Computed values

LDA predicts that cubic perovskite SrNbO3 (Pm-3m) (-1.5% uniaxial strain along [110]) has a lowest optical phonon frequency at Γ (imaginary shown as negative) of 101.0 cm^-1.

MACE-MPA-0 (machine-learned potential) predicts that In3Al2As4P (R3m) has a lowest optical phonon frequency at Γ (imaginary shown as negative) of 34.56 cm^-1.

PET-OMAD-S+D3(BJ) (machine-learned potential) predicts that In4AlAs5 (R3m) has a lowest optical phonon frequency at Γ (imaginary shown as negative) of 31.05 cm^-1.

PBEsol gives KBMo2O8 (P-3m1) (P = 1.5 GPa) a lowest optical phonon frequency at Γ (imaginary shown as negative) of -338.0 cm^-1, a mean electronic dielectric constant ε∞ of 3.818, a mean long-wavelength refractive index of 1.954 and an optical birefringence (extraordinary minus ordinary) of -0.102.

PBE+D3 predicts that Cd2SSe (R3m) (+1.5% (0001) biaxial strain) has a lowest optical phonon frequency at Γ (imaginary shown as negative) of 35.08 cm^-1.

PBEsol predicts that Ba2InPO6 (P4/mmm) has a lowest optical phonon frequency at Γ (imaginary shown as negative) of -617.8 cm^-1.

PET-MAD-S 1.6 (machine-learned potential) predicts that SnSiC2 (P3m1) has a lowest optical phonon frequency at Γ (imaginary shown as negative) of 70.79 cm^-1.

PET-MAD-S 1.6+D3(BJ) (machine-learned potential) gives WMoO4 (P-3m1) a lowest optical phonon frequency at Γ (imaginary shown as negative) of 16.15 cm^-1.

r2SCAN gives beta-Sn3N4 a lowest optical phonon frequency at Γ (imaginary shown as negative) of 61.94 cm^-1.

PBEsol predicts that ScInN2 (R-3m) has a lowest optical phonon frequency at Γ (imaginary shown as negative) of 133.3 cm^-1 and a mean electronic dielectric constant ε∞ of 9.087.

PET-OMat-S (machine-learned potential) predicts that Cr2MnPt3Ni2 (Cmmm) (remark: not the ground state) has a lowest optical phonon frequency at Γ (imaginary shown as negative) of 94.43 cm^-1.

PET-OMat-S (machine-learned potential) predicts that V2Te3 (P-31c) has a lowest optical phonon frequency at Γ (imaginary shown as negative) of -50.56 cm^-1.